Computed values

At the rev-vdW-DF2 level, an antiparallel-stacked heterobilayer of HfSe2 atop GaSe with the stacking sequence AbbA BaC (sites lettered from the bottom, anions in capitals, strained to a common lattice) (remark: not checked against measurements) shows a change in electrostatic potential from the bottom vacuum to the top vacuum of -7.4 mV, a rigid-layer shear (C) mode frequency of 10.4 1/cm and a rigid-layer compressional mode frequency of 25.8 1/cm.
At the r²SCAN level, Al,Ge-codoped polar orthorhombic (Pca2_1) ZrO2 with Al on 12.5% and Ge on 6.25% of the cation sites and compensating vacancies on 3.12% of the O sites (stress-free, one quasi-random Zr26Al4Ge2O62 cell) (remark: not checked against measurements; the polar phase is strongly distorted) shows an a-axis lattice parameter of 5.306 Å, a lattice parameter b of 5.022 Å and a c-axis lattice parameter of 5.067 Å.
According to r²SCAN, Hg substituting for Al (Hg(Al)) in alpha-Al2O3 (in its lowest form at each charge) (remark: not checked against measurements) has an Ω_rel at q = 0 of 13.1 Å³.
According to ωB97M-V/C-PCM//B3LYP-D4, the aqueous cleavage of the Ge-Si bond of Ge(SiH3)(OH)2-SiH3 (a cluster model of SiGe) by F⁻ with NH4⁺ (3 further explicit waters, etchant at 1 mol/L, its parts already together, associative path) (remark: this method missed its lab check) has a Gibbs free energy of the product complex relative to the separated reactants at 25 °C of -7.1 kJ/mol.
According to B2GP-PLYP-D3(BJ)//ωB97X-D3(BJ), gaseous ZrCl2(NEt2)⁻ (singlet, anion of: dichloro(diethylamido)zirconium) has a triplet energy relative to the singlet (without ZPE) of 0.28 eV.
According to HSE06-D3(BJ)//r2SCAN+rVV10, the reaction Hf(NMe2)3* → Hf(NMe2)2* + NMe2* (further dissociation; following Hf(NMe2)4 → Hf(NMe2)3* + NMe2*; the grafted Hf is bonded to one N of the surface) on uncovered β-Si3N4(0001) (1.50 nm² cell) (remark: not checked against measurements; other bonds change too; the initial surface has a lower form) has a reaction energy of 0.72 eV.
At the transition-state theory on optB88-vdW//r2SCAN+rVV10 level, AlCl3 adsorbed on a-SiO2 slab with 4.1 surface OH per nm² (1.45 nm² cell) (remark: not checked against measurements; one patch of a glass that a learned potential made; the reference surface relaxed to a lower form; the slab has a lower form) shows an Arrhenius parameter E_a of molecular desorption at 250 °C of 1.73 eV, a decadic logarithm of the molecular desorption rate constant in s⁻¹ at 150 °C of -3.5, a decadic logarithm of the molecular desorption rate constant in s⁻¹ at 250 °C of 0.5, a decadic logarithm of the molecular desorption rate constant in s⁻¹ at 350 °C of 3.1 and a decadic logarithm of the molecular desorption rate constant in s⁻¹ at 450 °C of 5.0.
At the DD-r2SCAN level, a Cr interstitial (Cr(i)) in diamond cubic Si (Fd-3m, cubic) (net spin 5 μB at charge +1 and 4 μB at charge 0) shows a (+/0) defect level above the top of the valence band of 1.07 eV and a (+/0) defect level below the bottom of the conduction band of 0.08 eV. As measured, Si (Fd-3m) has a defect level above the valence band of 0.95 eV (for Cr, donor (0/+), interstitial) and a defect level below the conduction band of 0.225 eV (single crystal, for Cr, interstitial donor (0/+), zero-field value from Poole-Frenkel extrapolation, proposed identity, DLTS).
According to PBE0-D3(BJ)//ωB97X-D3(BJ), the loss of F⁻ from C2F3I on gas-phase electron attachment to leave neutral CF2CI (parent molecule: trifluoroiodoethylene) (remark: not checked against measurements) has a 0 K thermochemical limit for the reaction of 1.59 eV.
According to r2SCAN+rVV10//rev-vdW-DF2, SiN on Al/Ni-terminated NiAl(110) (remark: the same calculation in rev-vdW-DF2 missed its lab check) has an E_f [NH3(g)/SiH4(g)/H2(g) reference] of 0.17 eV.
At the ωB97M-V without VV10//ωB97X-D3(BJ) level, gaseous Co(EtCp) (name: (ethylcyclopentadienyl)cobalt) (remark: not checked against measurements) shows a mean electronic polarisability at zero frequency of 15.3 Å³.
According to RPBE//r2SCAN+rVV10, the reaction N-H* + HfCl4 → N-HfCl3* + HCl (first ligand exchange) on aminated monoclinic HfO2(001), with 3.8 bridging NH2 and 3.8 bridging OH per nm² (1.06 nm² cell) (remark: r2SCAN+rVV10 missed its lab check on barriers; other bonds change too) has an activation barrier relative to the adsorbed state of 1.85 eV, an energy of the transition state above the separated reactants of 1.55 eV, an energy barrier of the reverse surface reaction, from adsorbed products of 0.10 eV and a maximum uphill energy along the full pathway through desorption, from any state to any later one of 1.85 eV.
According to r2SCAN-D4//ωB97X-D3(BJ), gaseous Co(tBu-dad)⁻ (quintet, anion of: (1,4-di-tert-butyl-1,4-diazabutadiene)cobalt) (remark: the triplet is spin-contaminated, so the true gap may differ much; a ground state's spin is unsure) has an E(triplet) − E(quintet) of 0.29 eV.
According to r2SCAN+rVV10, Zn-substituted wurtzite Al0.67Sc0.33N, 6.25% on cation sites, with 2.08% of N sites vacant to compensate (stress-free, one quasi-random Al29Sc16Zn3N47 cell, single domain) (remark: this method missed its lab check) has a piezoelectric charge coefficient (d33) of 23.6 pm/V, a piezoelectric charge coefficient (d31) of -8.5 pm/V, a piezoelectric charge coefficient (d15) of -2.9 pm/V and a thin-film piezoelectric coefficient d33,f along c, substrate-clamped of 12.79 pm/V.
At the r²SCAN level, Ir self-diffusion along the coincidence interface of Ir(111) with N-terminated TiN(111) (matched at 16:13 surface cells, rotated by 13.9°, TiN strained by 0.8% and 0.8%) (remark: this method missed its lab check; an idealized interface) shows a Q = E_f + E_m along [-101] (E_f = 0 if no defect must form) of 1.77 eV, a Q = E_f + E_m along [1-21] (E_f = 0 if no defect must form) of 1.77 eV and an activation energy difference relative to bulk diffusion, along the easiest direction of -2.56 eV.
According to HSE06 on r2SCAN+rVV10 geometries, Sr2ZrO4 (P42/ncm, tetragonal) has a calculated band gap E_g of 4.95 eV.